Calculated properties

Calculations on Al(NMe2)3 adsorbed on α-cristobalite SiO2(101) with 4.9 single silanols per nm² (coverage 0.61 per nm², reacted: AlC6H19N3 (with H from the surface, on O)) with HSE06-D3//r2SCAN+rVV10 (remark: the same calculation in r2SCAN+rVV10 missed its lab check; counts from the monomer, though the vapour can be largely dimers; other products may be lower) yield an adsorption energy with surface reaction, referenced to the gas-phase molecule (exothermic negative) of -3.20 eV.
With transition-state theory on ωB97M-V//r2SCAN+rVV10, we obtain for the reaction [C4H12NSi]* + Mo(CO)6 → [C4H12NSi]Mo(CO)5* + CO at a full inhibitor layer of bis(dimethylamino)dimethylsilane (bound by SiMe2(NMe2)2 + H* → SiC4H12N* + C2H7N; 1.8 per nm²), less one molecule per cell, on a-Al2O3 slab with 7.2 surface OH per nm² (1.11 nm² supercell, gas pressure 10 Pa) (remark: not checked against measurements; one patch of a glass that a learned potential made; the slab has a lower form; with estimated vibrations) a base-10 logarithm of the unimolecular rate constant from the adsorbed state in s⁻¹ at 250 °C of -3.2.
With r2SCAN with semicore states, we obtain for a Ga atom (bonded to 5 O at 1.90 to 1.98 Å) in a-In-Ga-O (cation ratio In:Ga = 1:5) (melt-quench model no. 1, without defects) (remark: such values missed their lab check; a learned potential made the glass) a ⁷¹Ga quadrupole coupling constant (C_Q) of 14.7 MHz.
With PBEsol, we obtain for a fluorine dopant on an oxygen site (FO) in rutile tin dioxide in P4_2/mnm, #136 (charge state +1) a F self-force constant along the softest principal axis of 2.6 eV/Å², an on-site IFC of F (intermediate axis) of 6.0 eV/Å² and an on-site spring constant k_max of fluorine in the direction of greatest stiffness of 11.0 eV/Å².
With PBEsol (partly with r2SCAN force constants) + T-matrix and Boltzmann transport, we obtain for V on Ga's site in ZnInGaO4 in R3m (ordered model, charge +2, no free-carrier scattering, 1e20 defects/cm³) (remark: the same calculation in r2SCAN missed its lab check on dopants that give free carriers; the defect's scattering is probably a little low; the real, disordered material conducts heat much less well) a lattice thermal conductivity perpendicular to the c axis at 300 K of 23.0 W m⁻¹ K⁻¹ and a lattice thermal conductivity along the c axis at 300 K of 17.6 W m⁻¹ K⁻¹.
Calculations on a C atom (in C9H15Pt; bonded to 2 H and C, and to Ru of the surface) of the adsorbed product of the step Pt(MeCp)Me3 → C9H15Pt* + H* (Pt(MeCp)Me3 dissociates at a C-H bond of the ring's methyl) on bare Ru(0001) (coverage 0.99 per nm²) with PBEsol ΔSCF on r2SCAN+rVV10 geometries (remark: its lab check passed, but had no case like this; the product may have lower forms) yield an EB(C 1s) (EF = 0, calibrated to one experimental line) of 283.78 eV.
Calculations on an ordered monolayer of the thiol C10H5F17S (R-SH → RS* + H*, R = 1H,1H,2H,2H-perfluorodecyl, H* on a surface anion) on bare wurtzite ZnO(10-10) (grafting density 2.39 molecules/nm², 2 per simulation cell) with optB88-vdW on rev-vdW-DF2 geometries (remark: this kind of calculation missed its lab check; such changes were mostly too negative) yield a ΔΦ (vacuum level shift, no band bending) of -0.27 eV.
With r2SCAN+rVV10, we obtain for a bilayer of H-WSTe (S-W-Te from the bottom) on WSe2 midway between AbA BaB and AbA CbC stacking (stacking listed bottom to top, anions in uppercase, layers strained to a common in-plane lattice constant) (remark: not checked against measurements) an energy relative to AbA BaB stacking of 19.80 meV per unit cell, a vertical separation between the closest atomic planes of neighboring layers of 3.282 Å and an electrostatic potential offset between vacuum plateaus (top minus bottom) of 1403.9 mV.
Calculations on the step in which adsorbed CHCC(C)CHCHC and adsorbed O react to give adsorbed CCHCHC(C)CC and adsorbed OH on Ir(211) with harmonic transition-state theory on rev-vdW-DF2 (remark: this method missed its lab check on barriers) yield a log10(kf/s⁻¹) at 200 °C, per site at unit coverages of -3.6, a log10(kf/s⁻¹) at 300 °C, per site at unit coverages of -0.7, a log10(kf/s⁻¹) at 400 °C, per site at unit coverages of 1.3 and a log10 kb (s⁻¹ per site, unit coverages) at 300 °C of 1.9.
With rev-vdW-DF2, we obtain for SiCl2F* on TiSi2(131) (C54 phase, Si/Ti termination, cell with a < b < c) (remark: some starts fell apart, so it may be short-lived) a d_min(Si–Ti), adsorbate Si to surface Ti of 2.55 Å, a minimum Si(ads)-Si(surf) bond distance of 2.82 Å, a d_min(Cl–Ti), adsorbate Cl to surface Ti of 2.42 Å, a d(F–Si) in the adsorbate of 1.61 Å and a longest silicon-chlorine bond length in the adsorbate of 2.36 Å.
Calculations on D022 vanadium trialuminide (Al3Ti-type structure) with HSE06 (remark: not checked against measurements) yield an areal ballistic conductance for transport normal to the (001) plane of 0.0575 ×10¹⁵ S/m², an areal ballistic conductance for transport normal to the (100) plane of 0.0408 ×10¹⁵ S/m², an areal ballistic conductance for transport normal to the (110) plane of 0.0388 ×10¹⁵ S/m², an areal ballistic conductance for transport normal to the (101) plane of 0.0458 ×10¹⁵ S/m², an areal ballistic conductance for transport normal to the (111) plane of 0.0427 ×10¹⁵ S/m² and an orientation-averaged ballistic conductance per unit area of 0.0476 ×10¹⁵ S/m².
Calculations on carbon at the coincidence-lattice interface between the (111) face of Rh and the (001) face of TiN (most stable interstitial site, one solute atom per 1.00 nm², matched at 16:11 surface cells, rotated by 4.3°, TiN strained by 2.4% and -0.8%) with r2SCAN (remark: not checked against measurements; an idealized interface, with no sites tried inside the TiN) yield a solute segregation energy, referenced to an interstitial site in bulk Rh (negative values favour segregation) of -0.53 eV.
Calculations on gaseous GeCl3(NHtBu) (name: (tert-butylamino)trichlorogermane) with ωB97M-V//ωB97X-D3(BJ) (remark: not checked against measurements) yield an ionization energy without geometry relaxation of 9.43 eV, an EA_ad of 1.38 eV and a vertical detachment energy of the anion of 3.14 eV.
Calculations on a zinc dopant on a nickel site (ZnNi) in nickel monoaluminide in Pm-3m, #221 with RPBE (remark: not checked against measurements) yield a ΔEf relative to the most stable Zn site (Ni-rich limit set by E_f = 0 for a native defect) of 1.64 eV, a ΔEf relative to the most stable Zn site (Al-rich limit set by E_f = 0 for a native defect) of 0.00 eV and a relative formation energy of Zn (most stable site = 0) at chemical potentials midway between the two limits of 0.74 eV.
Calculations on the Al(CH3)3 + SiF(OSiH3)3 → Al(CH3)2F + Si(CH3)(OSiH3)3 transition state (gas phase) (singlet path; second reactant: a molecular model of a fluoride; surface modeled: silica) with ωB97X-D3(BJ) yield a breaking Al–C bond length of 2.05 Å, a Mayer bond order for the Al-C bond being cleaved of 0.68, a breaking Si–F bond length of 1.73 Å, a Mayer bond order for the Si-F bond being cleaved of 0.67, a r(Al–F) for the bond being formed of 1.88 Å and a Mayer's bond order for the nascent aluminum-fluorine bond of 0.46.
With DD-r2SCAN, we obtain for a lead dopant on a hafnium site (PbHf) in monoclinic hafnium oxide (spin-polarized, total moment 0 μB at charge state 0 and 1 μB at charge state -1) (remark: one charge is never the lowest (negative U); such values missed their lab check) a Franck–Condon energy EFC in final charge state 0, from the ground-state geometry of initial charge state -1 of 1.21 eV, a Huang–Rhys factor on the q = 0 potential energy surface, starting from the q = -1 structure of 21, an effective harmonic phonon energy of the q = 0 potential energy curve in the 0/-1 configuration coordinate diagram of 52 meV, a Franck–Condon energy EFC in final charge state -1, from the ground-state geometry of initial charge state 0 of 1.25 eV, a Huang–Rhys factor on the q = -1 potential energy surface, starting from the q = 0 structure of 24 and an effective harmonic phonon energy of the q = -1 potential energy curve in the 0/-1 configuration coordinate diagram of 48 meV.
Calculations on a single gas-phase pair of neutral Ni and Hf atoms (putative electronic ground state) with scalar-relativistic r2SCAN yield an ε_HOMO(R = 0.7 Å) of -3.56 eV, an ε_HOMO(R = 0.8 Å) of -4.56 eV, an ε_HOMO(R = 0.9 Å) of -4.36 eV, an ε_HOMO(R = 1 Å) of -4.24 eV, an ε_HOMO(R = 1.1 Å) of -4.11 eV and an ε_HOMO(R = 1.2 Å) of -3.95 eV.
With HSE06 on r2SCAN geometries, we obtain for an In atom (bonded to 5 O at 2.08 to 2.15 Å) in a-In–Ga–Zn–O with cation ratio In:Ga:Zn = 2:2:1 (melt-quench model no. 8, without defects) (remark: such values missed their lab check, which had only other elements; a learned potential made the glass) a ¹¹⁵In quadrupole coupling C_Q (eQV_zz/h) of -117 MHz.
With HSE06, we obtain for a carbon dopant on an oxygen site (CO) in zirconia in Pca2_1, #29 (Wyckoff 4a site, coordinated by 3 Zr and 1 O, mean neighbour distance 2.23 Å) a nearest-neighbour distance dNN of C (neighbour: O), charge +4 of 1.29 Å, a C off-site displacement, q = +4 of 1.81 Å, a nearest-neighbour distance dNN of C (neighbour: O), charge +3 of 1.37 Å, a C off-site displacement, q = +3 of 1.59 Å, a nearest-neighbour distance dNN of C (neighbour: O), charge +2 of 1.44 Å and a C off-site displacement, q = +2 of 1.59 Å.
With r2SCAN, we obtain for the Σ83 (119)[1-10] symmetric tilt grain boundary in fcc Au (remark: not checked against measurements; a lower structure may exist; may depend on the cell's size) a work of separation relative to the crystal's relaxed free surfaces of 1.82 J/m2.
Calculations on perovskite-structured SrTiO3 ((111)-oriented P1 film, misfit strain um = +2%, pseudocubic lattice vectors ordered a ≤ b ≤ c) with LDA (remark: the same calculation in PBEsol on the r2SCAN+rVV10 structure missed its lab check; functionals give different space groups) yield an optical dielectric constant along the a axis of 6.12, an optical dielectric constant along the b axis of 6.23 and a high-frequency dielectric constant along c of 6.19.
Calculations on an isolated pair of neutral Al and Se atoms (lowest electronic state found, classical scattering by the repulsive part of the potential, by centre-of-mass energy) with scalar-relativistic Hartree-Fock (remark: not checked against measurements) yield a diffusion cross section at 100 eV of 3.37 Å² and a diffusion cross section at 300 eV of 1.90 Å².
With r2SCAN ΔSCF on HSE06 geometries, we obtain for a Ge atom (bonded to 4 Ge at 2.42 Å; 8.0 Å into the Ge from the interface) in a stack of pseudomorphic Ge on Si(001) (remark: atoms' shifts narrowly missed their lab check; one small model of the interface) a germanium 2p binding energy minus its average over the interior of the Ge layer of 0.00 eV.
With TASK, we obtain for near-interface V_N, Si3N4 on the polar faces of Al0.25Ga0.75N (N-face (000-1) Al0.25Ga0.75N/a-Si3N4 interface 2, site 1.8 Å into the Si3N4, bonded to 3 Si) (remark: one site in one model; a metastable level in HSE06; the glass itself may hold the carrier; the carrier is trapped on other atoms nearby; the same calculation in HSE06 missed its lab check) a (+1/0) charge transition level above the VBM of Al0.25Ga0.75N of 3.25 eV.